Q: What does r2SCAN on HSE06 geometries give for a B-on-N antisite (B_{N}) in cubic BN (charge 0, spin 1, about Cs symmetry, nucleus: B with 4 N at 1.56 to 1.57 Å, 3.97 Å from the atom with the most spin, mean of 4 alike) (remark: the ground state is unsure)?
A: The quadrupole coupling eQVzz/h of ¹¹B is 0.14 MHz and the net spin on the atom (in its Voronoi cell) is 0.014 electrons.